Calculated properties

Task: estimate the HSE06 result for the rubidium lithium indium chloride RbLi₂InCl₆ [#148].
Answer: theoretical band gap 5.41 eV

Task: estimate the HISS result for a (110) film of ThSb (about 11 Å thick, with La for the outermost Th).
Answer: work function 3.77 eV

Task: estimate the PBEsol result for a neutral Ti vacancy in TiCoAl intermetallic [#107] (27-atom cell).
Answer: density of states within about 0.4 eV of the Fermi level 0.881 states/eV per atom

Task: estimate the r2SCAN+rVV10 result for a (3 1 1) slab of uranium trisilicide (USi₃) [#221] (12.0 Å film).
Answer: theoretical band gap 0.00 eV
Experiment gives bulk USi3 (cubic, Pm-3m) a band gap of 0 eV (metallic, no gap).

Task: estimate the vdW-DF-cx result for Pb5SnS4Se2 [P-3m1] (remark: doubtful: it includes the strain energy of another functional's geometry).
Answer: energy of formation -0.61 eV/atom

Q: What does r²SCAN give for a (1 1 0) slab of WRhPt intermetallic [#107] (11.7 Å film)?
A: The work function is 4.89 eV.

Q: What does BEEF-vdW give for Ir substituting for Zr in BaZrO3 [I4/mcm] (1 in 6)?
A: The net spin moment of the cell is 1 μB and the largest spin moment on one atom is 0.610 μB.

Task: estimate the r²SCAN result for the gold bismuth telluride AuBiTe₃ [#36].
Answer: energy of formation -0.08 eV/atom